oxygen vacancy in a stack of a-HfO2 between two TiN(001) electrodes, site in the amorphous HfO2 film with 2 Hf bonds, 4.3 Å from the electrode's outermost plane at interface 1, 8.6×10¹³ cm⁻²
functional: HSE06
remark: one site in one model; only metastable here; only its sign was checked against measurements
electron barrier shift (positive for an increase in effective work function): -0.04 eV